{"compound": "YHg(110) surface", "space_group": "#221", "system": "10.4 Å film", "method": "r2SCAN meta-GGA", "workfunction [eV]": 3.6}
{"compound": "MnZnSe2", "space_group": "#160", "system": "chromium replacing manganese (Cr_Mn) (site 2 of 2), 12.5% Cr", "method": "DFT (PBE)", "net magnetic moment of the simulation cell (spin only) [μB]": 39, "highest spin moment of any atom [μB]": 4.212}